Simulation summary

tetragonal AuNiPd6 (P4/mmm, no. 123), AFM, alternating (110) planes by r2SCAN => cell volume per atom 15 Å³ per atom